Computed values

Crystal  System  Method  Result
[Sr(C2H4NO2)(H2O)7]+ (solvent: water)  dodecahedral, singlet, ligand bound by 1 carboxyl O; ligand, in any protonation state: glycinate  B3LYP-D4/C-PCM with no outer waters  O–H bond length for the most positively charged H 0.969 angstrom; vibrational ZPE 612.0 kJ mol⁻¹; CN of Sr 8
[AlF3(H2O)3](aq)  octahedral, S = 0  B3LYP-D4/C-PCM with no outer waters  O–H bond length for the most positively charged H 0.972 angstrom; vibrational ZPE 214.0 kJ mol⁻¹; CN of Al 6